First-principles data

## lithium strontium gold oxide LiSr2AuO4 (No. 123)
SevenNet-l3i5 (machine-learned potential) results
volume per atom: 14.5 Å^3/atom

## Cr2GaC MAX phase (P63/mmc), -3% biaxial strain in the (0001) plane, other dimensions held
r2SCAN results
mean density of states in a window of roughly ±0.2 eV centred on E_F: 0.609 states/eV per atom
total energy per atom referenced to zero strain: 31.23 meV atom⁻¹
average in-plane stress (tensile positive): -16.39 GPa